Simulation summary

H_i in a-Sn-Zn-O (Sn:Zn = 1:1), 155-atom sample no. 3, Fermi level at the conduction band minimum, against ½H2 by r2SCAN (remark: a learned potential made the glass; not checked against measurements) => site-minimum formation energy, charge +1 -1.25 eV, formation energy at the energetically preferred site for net charge -1, taking only the hydride form for the -1 state 1.11 eV
hydrogen interstitial defect in amorphous In-Sn-Zn oxide of metal composition In:Sn:Zn = 1:1:1, 150-atom sample no. 1, Fermi level at the conduction band minimum, against ½H2 by HISS (remark: a learned potential made the glass; not checked against measurements; includes a lasting rearrangement of the glass) => lowest formation energy over all sites for a hydroxyl next to two trapped electrons at charge -1 0.07 eV
interstitial H in amorphous In-Ga-Mg oxide (In:Ga:Mg = 1:1:1), 154-atom sample no. 1, Fermi level at the conduction band minimum, against ½H2 by HSE06 (remark: a learned potential made the glass; not checked against measurements; includes a lasting rearrangement of the glass) => lowest formation energy over all sites for a hydroxyl next to two trapped electrons at charge -1 -0.81 eV